* amorphous InGaZnO4 of low density (4.75 g/cm³), Zn atom (neighbours O at 1.81, 1.86 and 2.03 Å; nearest metal In at 3.13 Å; 2.93 Å from the defect) at an O vacancy (charge +2; the missing O was bonded to 2 In, 1 Ga and 1 Zn; nearest metals Ga at 2.1 Å, In at 2.2 Å, In at 2.7 Å, Zn at 2.9 Å and Ga at 3.1 Å): r²SCAN (remark: not checked against measurements; a learned potential made the glass; includes a lasting rearrangement of the glass; without the cell's charged background, about 0.2 eV higher per unit of positive charge; with the core hole its sign may differ) Zn 1s binding energy shift in the initial-state approximation, relative to the Zn mean in the pristine film 0.93 eV, initial-state Zn 1s core-level binding energy shift relative to the same atom in the defect-free structure 0.86 eV
* BHN(CH3)2* fragmentation step giving N(CH3)2* + BH* on an W(110) slab: harmonic transition-state theory on optB88-vdW//rev-vdW-DF2 (remark: the same calculation in rev-vdW-DF2 missed its lab check on barriers) log10 k_fwd (s⁻¹) at 200 °C 0.6, log10 k_fwd (s⁻¹) at 300 °C 2.7, log10 k_fwd (s⁻¹) at 400 °C 4.3, log10 k_b (s⁻¹ per site, unit coverages) at 300 °C 4.6